First-principles data

* Y3Au7Si4 (space group Immm): r2SCAN second-highest principal plasma energy divided by the highest 0.69, flat-surface solar absorptance 42 %, daylight transmittance at a film thickness of 10 nm 20 %, LSPR quality factor −ε′/ε″ (λ = 633 nm) 0.04, optical reflectivity at a wavelength of 633 nm 58 %, polarization contrast in reflectance at 633 nm 13 points
* Co₂Tb₃Ge₇ (space group Cmmm, no. 65): r2SCAN second-highest principal plasma energy divided by the highest 0.89, flat-surface solar absorptance 43 %, daylight transmittance at a film thickness of 10 nm 18 %, LSPR quality factor −ε′/ε″ (λ = 633 nm) 0.00, optical reflectivity at a wavelength of 633 nm 54 %, polarization contrast in reflectance at 633 nm 8 points
* GaBa₄O (space group P2₁/m, no. 11): r2SCAN second-highest principal plasma energy divided by the highest 0.89, flat-surface solar absorptance 55 %, daylight transmittance at a film thickness of 10 nm 46 %, LSPR quality factor −ε′/ε″ (λ = 633 nm) 0.08, optical reflectivity at a wavelength of 633 nm 45 %, polarization contrast in reflectance at 633 nm 18 points
* Cr₂AgTe₄ (space group Fd3̄m, no. 227): r2SCAN second-highest principal plasma energy divided by the highest 1, flat-surface solar absorptance 63 %, daylight transmittance at a film thickness of 10 nm 45 %, LSPR quality factor −ε′/ε″ (λ = 633 nm) 0.00, optical reflectivity at a wavelength of 633 nm 31 %, polarization contrast in reflectance at 633 nm 0 points